Computed values

Compound  Symmetry  Case  Theory  Nearest-neighbour Ru–O distance, charge state -1 [angstrom]  Distance of the Ru atom from the lattice site, charge -1 [angstrom]
Zn2SnO4  P4122  Ru on Sn's site  r2SCAN meta-GGA  2.04  0.04